ZnH⁺ + OH⁻ channel in the electron-impact ion-pair dissociation of gas-phase ZnH(OH) by r2SCAN-D4//ωB97X-D3(BJ) (remark: not checked against measurements) -> thermochemical threshold energy at 0 K 10.73 eV
free-standing 2H-phase MoS2 monolayer with one S atom replaced by CO by rev-vdW-DF2 (remark: such values missed their lab check) -> transition level above valence band (-1/-2) 2.28 eV, transition level below conduction band (-1/-2) -0.55 eV, transition level relative to the vacuum level (-1/-2) -3.88 eV
amorphous HfO2 with 6.7 OH per nm², full inhibitor layer of phenylphosphonic acid (bound by PhPO3H2 + OH* → PC6H5O3* + H* + H2O), 1.19 nm² cell, 3.3 molecules per nm² by rev-vdW-DF2//r2SCAN+rVV10 (remark: r2SCAN+rVV10 missed its lab check on layers' densities and losses; one patch of a glass that a learned potential made; the first product reacted further) -> mean reaction energy per molecule -1.49 eV, reaction energy of putting back the most weakly held molecule -0.85 eV
the gas-phase addition MoO2Br2 + HCHO → Mo(HCOO)(OH)Br2 by transition-state theory with Eckart tunneling on ωB97M-V//ωB97X-D3(BJ) (remark: not checked against measurements; needs a change of spin, so may be far slower; may be far slower at low pressure) -> log10 of the rate constant in cm³ molecule⁻¹ s⁻¹ (100 °C, singlet path, high-pressure limit) -43.9, log10 of the rate constant in cm³ molecule⁻¹ s⁻¹ (200 °C, singlet path, high-pressure limit) -38.4, log10 of the rate constant in cm³ molecule⁻¹ s⁻¹ (300 °C, singlet path, high-pressure limit) -34.5, log10 of the rate constant in cm³ molecule⁻¹ s⁻¹ (400 °C, singlet path, high-pressure limit) -31.7
Al(C2H5)F* dissociation to AlF* + C2H5* on RuAl(100)-Al by RPBE//rev-vdW-DF2 (remark: this method puts whole depositions too far uphill) -> reaction energy (each species adsorbed separately) 0.37 eV
bare (100) face of TiN, (1-ethyl-1,4-cyclohexadiene)(ethylbenzene)ruthenium adsorbed on a full inhibitor layer of pyridine (bound by pyridine → C5H4N* + ½ H2; 4.5 per nm²), less one molecule per cell,, in-plane cell area 1.78 nm² by transition-state theory on optB88-vdW//r2SCAN+rVV10 (remark: not checked against measurements; its electronic state is in doubt; with estimated vibrations) -> log10 of the rate constant of molecular desorption in s⁻¹ (150 °C) 10.9, log10 of the rate constant of molecular desorption in s⁻¹ (250 °C) 12.5
a-SiO2 (4.1 OH/nm²), reaction O-H* + TiBr4 → O-TiBr3* + HBr, in-plane cell area 1.45 nm² by r2SCAN+rVV10 (remark: one patch of a glass that a learned potential made; the slab has a lower form) -> length of the new Ti-O bond in the product 1.81 Å
am-InGaZnO4, O atom (bonded to 1 In, 1 Ga and 1 Zn; to 2 In, 1 Ga and 1 Zn without the defect; 3.79 Å from the defect) at interstitial H (charge +1; as a hydroxyl; nearest metals Zn at 2.5 Å, Ga at 2.5 Å, In at 2.6 Å, Zn at 2.6 Å and In at 2.9 Å) by r2SCAN meta-GGA (remark: not checked against measurements; a learned potential made the glass; includes a lasting rearrangement of the glass; without the cell's charged background, about 0.2 eV higher per unit of positive charge; with the core hole its sign may differ) -> initial-state O 1s binding-energy shift (relative to its element's mean in the defect-free film) -0.26 eV, initial-state O 1s binding-energy shift (relative to the same atom without the defect) -0.16 eV